{"formula": "Ca2Au2PBi", "sg": "P3m1", "case": "4 GPa", "xc": "r²SCAN", "computed band gap [eV]": 0.00}
{"formula": "ordered Hf0.5Ti1.5Si", "sg": "P-3m1", "xc": "GGA-PBEsol", "crystal density [g/cc]": 6.775, "average distance from each atom to its closest neighbor [Å]": 2.615, "unit cell dimension a [Å]": 4.444, "lattice parameter c [Å]": 5.420, "average nearest-neighbor distance at the 11-coordinate Si site [Å]": 2.775}
{"formula": "Rb2HOBr", "sg": "P21/m", "case": "+1% strain along [001], no Poisson relaxation", "xc": "GGA-PBEsol", "lowest zone-center optical phonon frequency (negative if imaginary) [cm-1]": 32.93, "average ε_∞": 2.597, "long-wavelength refractive index n_∞ averaged over polarisation directions": 1.611}
{"formula": "MgSrZn2O4", "sg": "I-42m", "xc": "GGA-PBEsol", "directionally averaged hole effective mass (harmonic mean) [m0]": 1.846, "Hill-averaged shear modulus G_H [GPa]": 35.94, "polycrystalline Young's modulus (Hill) [GPa]": 96.24, "C11 [GPa]": 242.7, "C12 [GPa]": 102.4}